crystal, functional, remark, harmonic free energy of adsorption at 10 Pa and 200 °C [eV], harmonic free energy of adsorption at 10 Pa and 300 °C [eV], harmonic free energy of adsorption at 10 Pa and 400 °C [eV]
Mo(110) with adsorbed BH2F, r²SCAN+rVV10//rev-vdW-DF2, the same calculation in rev-vdW-DF2 missed its lab check on binding energies, -1.07, -0.81, -0.56
SiF3CH3 adsorbed on Ru(0001), rev-vdW-DF2, this method missed its lab check on binding energies, 0.82, 1.04, 1.26
AlHF2 on Al-terminated Al3Ta(110), optB88-vdW//rev-vdW-DF2, the same calculation in rev-vdW-DF2 missed its lab check on binding energies, -0.78, -0.52, -0.26
CH3OH adsorbed on Rh(111), rev-vdW-DF2, this method missed its lab check on binding energies, 0.52, 0.75, 0.97
SiH3I adsorbed on the Si-terminated C54 TiSi2(111) surface, rev-vdW-DF2, "this method missed its lab check on binding energies; a pose with a barely broken bond is lower; some starts fell apart, so it may be short-lived", 0.77, 0.99, 1.21
SiH2I2 adsorbed on Si-terminated CoSi2(111), rev-vdW-DF2, this method missed its lab check on binding energies, 0.76, 1.01, 1.26
Ir(111) with adsorbed Ir(CH2CHCH2)(CO)3, rev-vdW-DF2, "this method missed its lab check on binding energies; a bond is so stretched that an adsorbate may be little more than its pieces; a ligand is bound by another atom than usual; some starts fell apart, so it may be short-lived", -2.31, -1.98, -1.65
Si3H8 adsorbed on the Si-terminated (10-11) surface of hexagonal MoSi2, rev-vdW-DF2, this method missed its lab check on binding energies, 0.68, 0.92, 1.16